{"formula": "amorphous HfO2 film surface with an areal OH density of 6.7/nm²", "case": "reaction C2H3O2* + H2O → AcOH + OH* at a full inhibitor layer of acetic acid (bound by AcOH + OH* → C2H3O2* + H2O; 6.7 per nm²), 1.19 nm² cell", "xc": "HSE06-D3(BJ)//r2SCAN+rVV10", "remark": "r2SCAN+rVV10 missed its lab check on layers' densities and losses; a lower path may exist; an unconfirmed saddle; one patch of a glass that a learned potential made; the top comes before the co-reactant splits", "reaction barrier from the adsorbed state [eV]": 1.20, "E_TS relative to the separated reactants [eV]": 0.61}